Simulation summary

crystal  case  theory  work function with the adsorbate [eV]
pristine RuAl (110) facet  intact adsorbed CH3, 1.00 nm⁻² coverage  r2SCAN on r2SCAN+rVV10 geometries  4.46